Computed values

Sr$_2$IrZn intermetallic in R3m, neutral Sr self-interstitial, 28-atom cell, from the pure elements; DFT (PBEsol); formation energy: 1.64 eV
ordered PbSe$_{0.6}$Te$_{0.4}$ in Immm, neutral vacancy on the Pb sublattice (site 3 of 3), 30-atom cell, from the pure elements; DFT (LDA); formation energy: 1.74 eV
RuCo$_2$Ni intermetallic in P3m1, neutral Ru-on-Co antisite (next to 9 Co and 3 Ru), 36-atom cell, from the pure elements; DFT (r2SCAN); formation energy: 0.16 eV
BaO6PdSb in P312, No. 149, V_O^0, 27-atom supercell, referenced to the pure elements; hybrid DFT (HSE06) (remark: doubtful: it includes the strain energy of another functional's geometry); formation energy: -1.15 eV